Calculated properties

Be–I bond in gas-phase BeI / CCSD(T)//ωB97X-D3(BJ) (remark: not checked against measurements) / bond dissociation energy at 0 K 2.17 eV
the reaction cyclo[C(CH)CHCHCHCH]* → cyclo[C(C)CHCHCHCH]* + H* on Ru(0001) / RPBE//rev-vdW-DF2 (remark: not checked against measurements) / reaction energy E_rxn, non-interacting separate adsorbates -0.23 eV
an isolated pair of neutral Fe and Cd atoms, lowest electronic state found, spin-unrestricted / scalar-relativistic ωB97M-V (remark: unlike r2SCAN's) / N↑ − N↓ at 1.5 Å separation 2
one Ru atom on defective free-standing monolayer 1H-MoS2 (a single V_S in the upper face) under 4% biaxial tension / RPBE on r²SCAN+rVV10 geometries (remark: not checked against measurements; from below, a trap on the path costs more to leave) / penetration barrier from above, relative to the landing site 2.45 eV / through-layer migration barrier for an atom landing on the lower face, relative to its landing site 0.72 eV
P21/c monoclinic phase of ZrO2 with Bi dopants at 6.25% of cation sites and charge-neutralizing O vacancies at 1.56% of sites, zero stress, one Zr30Bi2O63 special quasirandom structure (SQS) / r²SCAN+rVV10 / mean Z* of Bi 4.58 e / mean Z* of Zr 5.31 e / mean Z* of O -2.68 e
one O2 molecule on free-standing monolayer h-BN with a four-atom hole (one N and its three neighbours) whose 6 rim atoms are replaced by O / HSE06-D3(BJ) on r²SCAN+rVV10 geometries (remark: r2SCAN+rVV10 missed its lab check on the few such cases measured; partly strain, at r2SCAN+rVV10's lattice constant) / ETS − E_sheet − E_gas for permeation 0.57 eV / ΔE‡ for passage through the sheet from the physisorption well 0.66 eV
bare (111) face of platinum, full inhibitor layer of acetylacetone (enol) (bound by Hacac → C5H7O2* + ½ H2), A = 1.67 nm², θ = 2.4 molecules nm⁻² / r²SCAN+rVV10 (remark: the first product reacted further) / vacuum level relative to the Fermi level, E_vac − EF 4.16 eV
amorphous Al2O3 with 7.2 OH/nm², Mo(CO)6 adsorbed on a full inhibitor layer of 1,3-dimethylimidazol-2-ylidene (bound by IMe → IMe*; 0.9 per nm²), surface cell area 1.11 nm² / HSE06-D3(BJ)//r²SCAN+rVV10 (remark: not checked against measurements; one patch of a glass that a learned potential made; the slab has a lower form) / molecular adsorption energy (negative if bound) -0.93 eV
amorphous In-Ga-Zn oxide (In:Ga:Zn = 2:2:1), O atom (bonded to 2 In and 1 Ga; 3.56 Å from the defect) at interstitial H (charge -1; as H on metal; nearest metals In at 1.7 Å, In at 3.1 Å, In at 3.2 Å, Ga at 3.4 Å and Ga at 3.5 Å) / r2SCAN (remark: not checked against measurements; a learned potential made the glass; usually not the lowest form at this charge; includes a lasting rearrangement of the glass; without the cell's charged background, about 0.2 eV higher per unit of positive charge; with the core hole its sign may differ) / O 1s binding energy shift without final-state effects, relative to the O average in the defect-free film 0.65 eV / initial-state O 1s core-level shift (CLS) from the same atom's binding energy in the pristine structure 0.06 eV
Re2Al in I4/mmm, jump of one host Al atom into a neighboring Al vacancy, 2.98 Å jump with fractional vector -1, 0, 0 / r²SCAN + a wind-force scattering model (remark: this method missed its lab check; the calculated sign isn't robust; its sign is often wrong in transition metals) / wind effective valence times resistivity, K, with the current parallel to the atomic jump (negative sign for a wind force along the electron flow) 18 uOhm cm
In-Zn-O in the amorphous phase (In:Zn at. ratio 1:2), Zn atom (bonded to 4 O; 2.50 Å from the defect) at interstitial H (charge +1; as a hydroxyl; nearest metals Zn at 2.5 Å, Zn at 2.5 Å, In at 2.7 Å, In at 2.9 Å and Zn at 3.1 Å) / HSE06 on r²SCAN geometries (remark: such values missed their lab check; a learned potential made the glass; includes a lasting rearrangement of the glass) / nuclear quadrupole coupling constant C_Q of ⁶⁷Zn -29.6 MHz
gaseous RuH(CO), name: carbonylhydridoruthenium / ωB97M-V//ωB97X-D3(BJ) / Ru 4d contribution to the orbital from which the electron is removed in vertical ionisation 100 % / r_rms of the orbital vacated on vertical ionisation 1.0 Å
CH2CCHC* → CH2C* + CHC* step on the Si-terminated PtSi(011) surface, indexed with b < a < c / harmonic transition-state theory on rev-vdW-DF2 (remark: this method missed its lab check on barriers) / log10 kf(200 °C) in s⁻¹ -3.8 / log10 kf(300 °C) in s⁻¹ -0.5 / log10 kf(400 °C) in s⁻¹ 1.8
gas-phase reaction Al(CH3CH(CH3)O)(CH3)2 + cyclo[CH2SiH2CH2SiH2] → Al(CH2SiH2CH2SiH2OCH(CH3)2)(CH3)2, second reactant: a molecular model of a carbosilane ring of two Si; surface modeled: a low-k organosilicate / ωB97X-D3(BJ) / length of the reacting Al–O bond in the first reactant 1.70 Å / Al–O Mayer bond order in the first reactant (reacting bond) 1.14 / Hirshfeld charge q_Al in reactant 1 0.61 e / length of the silicon–carbon bond that reacts in the second reactant 1.89 Å / Mayer bond order of the reacting Si-C bond in the second reactant 1.03 / second reactant's Hirshfeld charge on the reaction-site silicon atom 0.34 e
H2* → 2 H* on Br-precovered Mo(110) (3.6 Br/nm²), supercell area of 1.12 nm² / harmonic transition-state theory on rev-vdW-DF2 (remark: this method missed its lab check on clean surfaces' barriers) / log10 kf(200 °C) in s⁻¹ 13.0 / log10 kf(300 °C) in s⁻¹ 13.0 / log10 kf(400 °C) in s⁻¹ 13.0 / log10 kb (s⁻¹ per site, unit coverages) at 300 °C 4.9 / log10(sr) at 300 °C, with sr the reactive sticking coefficient without blocking by the layer 0.0
ScAl(110) (CsCl structure type) with a single N atom adsorbed per surface supercell, in-plane cell area 128 Å² / LAK + Boltzmann transport (remark: the same calculation in r2SCAN missed its lab check on pure metals; the bare face reconstructs in this cell) / diffuse scattering fraction 1 - p (0 for specular scattering) 0.175 / surface-scattering contribution to the resistivity–thickness product per surface, thick-film limit, averaged over current directions 6.72 μΩ cm nm / (ρ − ρ_bulk)·d per surface of a thick film, current parallel to [001] 7.47 μΩ cm nm / (ρ − ρ_bulk)·d per surface of a thick film, current parallel to [1-10] 5.98 μΩ cm nm / diffuse electron scattering cross section per defect 17.4 Å² / Δ(ρt) relative to the clean surface, per defect per nm² 6.71 μΩ cm nm
ferroelectric orthorhombic (Pca2_1) Hf0.5Zr0.5O2 with 1.56% uncompensated oxygen vacancies (per O site), (001) film with εxx = εyy = +2% in the film plane, one quasirandom Hf16Zr16O63 supercell, monodomain, index 1 for the long axis, index 3 for the polarization direction relative to fluorite / r²SCAN+rVV10 (remark: not checked against measurements) / d33,f along the film normal -6.89 pm/V
Ti(CH3CH(CH3)OH)N adsorbed on N/Ti-terminated TiN(100) / RPBE//rev-vdW-DF2 (remark: the same calculation in rev-vdW-DF2 missed its lab check) / formation energy relative to Ti(s), CH4(g), H2O(g), NH3(g) and H2(g) 3.43 eV
amorphous Al2O3 sandwiched between W(110) electrodes with 6.2 additional O atoms/nm², O atom (bonded to 3 W at 2.04 to 2.20 Å; 1.3 Å outside the electrode's outer plane) in a stack / r2SCAN (remark: one small model of the interface; the stack has a lower, rebuilt form) / ground-state Bader charge of O -1.26 e
cubic Ag in Fm-3m, freestanding 1.19-nm-thick (111)-oriented thin film, 5-layer slab at 300 K, current in the [10-1] direction / r2SCAN (remark: not checked against measurements) / conductance per unit width in the ballistic limit 14.1 G₀/nm / ballistic conductance per unit area 0.922 ×10¹⁵ S/m² / bulk-normalized ballistic conductance per area 1.02 / fraction of bulk conductivity at the same constant scattering time 0.976
dissociative electron ionisation of an isolated CoF(NH2) molecule giving neutral Co(NH2), F⁺ and 2 outgoing electrons / B2GP-PLYP-D3(BJ)//ωB97X-D3(BJ) (remark: not checked against measurements) / thermochemical threshold at 0 K 23.01 eV
aqueous half-reaction [RuF2(H2O)4]²⁺ + e⁻ ⇌ [RuF2(H2O)4]⁺ / PBE0-D3(BJ)/SMD//B3LYP-D4 with no outer waters and a literature proton hydration energy (remark: the same calculation in ωB97M-V/SMD missed its lab check; the method's mean absolute error on like measurements is 0.38 V) / E° vs SHE 1.53 V
gaseous Ge(OH)(OtBu)⁻, doublet, anion of: (tert-butoxo)(hydroxo)germanium / ωB97X-D3(BJ) / minimum center–ligand bond length r(Ge–O) 1.881 Å / maximum centre-to-ligand Ge–O distance 1.909 Å / oxygen–germanium–oxygen angle 93 degrees
a-Hf2Si2O5N2, reaction Si-O + HF → Si-F + H-O of one molecule with one Si-O bond, at one 1.64 Å bond picked for a low transition state and for a low product, with the attacked Si bonded to 3 O and 1 N, and the leaving O to 1 Si and 2 Hf at angles of 90° and 138° to the bond / r²SCAN+rVV10 (remark: a learned potential made the glass; other bonds change too; the attacked bond doesn't fully break) / zero-point energy correction to the reaction energy (relative to the free gas and the empty glass) 0.09 eV